Calculated properties

PBEsol predicts that the (11-20) rhombohedral praseodymium aluminate surface (thickness t = 5.3 Å) has a net magnetic moment of 0.40 μB/atom.
PBEsol predicts that the (100) FeIr<sub>2</sub>Rh surface (space group I4/mmm) (thickness t = 7.6 Å) has a net magnetic moment of 0.79 μB/atom.
HSE06 gives IrRhCoAl3 (space group P4mm) a net magnetic moment of 0.14 μB/atom.
LDA predicts that PtCoMn<sub>4</sub> (space group P2<sub>1</sub>/m) (remark: doubtful: the run may have ended in a false, metastable or unconverged electronic or spin state) has a net magnetic moment of 0.00 μB/atom.